Simulation summary

## Ca<sub>4</sub>Mg(001) slab in P-42<sub>1</sub>c, no. 114, slab thickness = 7.7 Å
MEAM (force field) results
surface energy per unit area: 0.53 J/m2

## Ca<sub>6</sub>Mg<sub>2</sub>N(111) slab in Fm-3m, no. 225, slab thickness = 17.7 Å
HSE06 results
computed band gap: 0.00 eV

## Sc<sub>3</sub>ZrO in Cm, no. 8
r2SCAN results
bulk modulus B<sub>0</sub>: 88 GPa

## V<sub>2</sub>WMoTe<sub>8</sub> in P3m1, no. 156
vdW-DF-cx results
remark: doubtful: the moment doesn't fit the electron count, so bands are partly filled on this k-mesh
computed energy separation between the highest filled and lowest empty states: 0.000 eV

## RbCuC2 in P42/mmc, neutral Rb interstitial, 32-atom cell, from the pure elements
r2SCAN results
formation energy E<sub>f</sub>: 0.29 eV

## Ca3HfSn2N6 in C2/m
SevenNet-0 (machine-learned potential) results
ΔE<sub>f</sub>: -0.82 eV/atom

## WMo2S5Te, neutral S vacancy (site 2 of 5) in a sheet, 27-atom cell
HISS results
remark: doubtful
EA: 3.88 eV

## HfNb<sub>3</sub>Mo<sub>2</sub>N<sub>6</sub> in P3m1, no. 156
PET-OMAD-S (machine-learned potential) results
bulk modulus B<sub>0</sub>: 301 GPa

## Ag<sub>3</sub>VSe<sub>4</sub> in Pmn2<sub>1</sub>, no. 31, Ti dopant on a vanadium site, 1/4 substitution
HSE06 results
computed maximum gap around the Fermi energy: 1.054 eV
computed energy separation between the highest filled and lowest empty states: 0.000 eV

## IrCoRhAl4 in Amm2
MACE-MPA-0 (machine-learned potential) results
G<sub>VRH</sub>: 86.53 GPa
aggregate Young's modulus Y (VRH): 221.5 GPa
highest Γ-point phonon frequency of the simulation cell: 359.1 cm-1
energy of mixing ΔE<sub>mix</sub> (reference states: IrRh<sub>2</sub>Al<sub>4</sub> and IrCo<sub>2</sub>Al<sub>4</sub>, both in space group Cmmm): 8.500 meV per atom
Poisson's ratio ν<sub>H</sub> in the Hill approximation: 0.280
polycrystalline longitudinal sound velocity: 6.108 km s⁻¹

## CuAl2-type iron digermanide, Zn dopant on a Fe site, 1/8 substitution
r²SCAN+rVV10 results
density of states N(E) averaged over approximately E<sub>F</sub> ± 0.4 eV: 0.365 states/eV per atom
spin polarisation of the electronic states near the Fermi level: 0.98 %
net spin magnetisation per cell: 10.41 μ_B
maximum local spin moment: 2.194 μ_B

## IrPt<sub>2</sub>(10-10) slab in P-3m1, no. 164, slab thickness = 7.2 Å
MS0 results
remark: doubtful
density of states N(E) averaged over approximately E<sub>F</sub> ± 0.2 eV: 1.374 states/eV per atom